compound & space group & case & functional & result \\
\hline
In5PAs4 & R3m & (11-20) surface, 8.6 Å film & PBEsol & E_surf 0.54 J/m2 \\
ordered Sn0.25Si0.75 & Fmm2, no. 42 & (0 1 0) surface, 14.5 Å film, hydrogen-capped & HSE06@PBE & calculated VBM–CBM gap 1.00 eV \\
CoSb2O6 (cobalt(II) antimonate) & P4_2/mnm, no. 136 & (1 0 0) surface, 4.7 Å film & PBEsol & E_surf 1.25 J/m2 \\
TiCrN2 & P4/mmm, no. 123 & (1 1 0) surface, 6.2 Å film & PBEsol & E_surf 1.40 J/m2 \\